Calculated properties

Compound  Space group  System  Theory  Result
rutile MgF<sub>2</sub>  P4<sub>2</sub>/mnm, tetragonal  substitutional iron on the magnesium site  hybrid DFT (HSE06)  shortest Fe–F bond length, q = +1 1.93 Å; Fe displacement from the ideal lattice site, charge state +1 0.00 Å; shortest Fe–F bond length, q = 0 2.01 Å; Fe displacement from the ideal lattice site, charge state 0 0.00 Å; shortest Fe–F bond length, q = -1 2.11 Å; Fe displacement from the ideal lattice site, charge state -1 0.00 Å
rhombohedral AlF<sub>3</sub>  -  substitutional iron on the aluminum site  DFT (r2SCAN)  shortest Fe–F bond length, q = +2 1.77 Å; Fe displacement from the ideal lattice site, charge state +2 0.00 Å; shortest Fe–F bond length, q = -1 1.99 Å; Fe displacement from the ideal lattice site, charge state -1 0.00 Å